According to PBEsol ΔSCF on r2SCAN+rVV10 geometries, a surface Ru atom (bonded to O and 9 Ru, and to C of the adsorbate; 1.1 Å below the adsorbate-free surface's top heavy atom; one of 2 alike) beside reacted RuCpEt(CO)2 (split into C7H5O2Ru (on Ru) and C2H5 (on Ru)) on O(2×2)/Ru(0001) surface with hcp-site O at 1/4 ML coverage (surface concentration Γ = 0.99 nm⁻²) (remark: its lab check passed, but had no case like this; other products may be lower) has a core-level Ru 3d5/2 binding energy (from the Fermi level, calibrated to one measured line) of 280.18 eV and a core-level Ru 3d5/2 binding-energy shift (relative to the substrate's own line) of 0.19 eV.